[PET-OMAD-S (machine-learned potential)] BaMgGa3 (I-4m2), (100) surface, 13.5 Å film: surface energy = 0.69 J/m²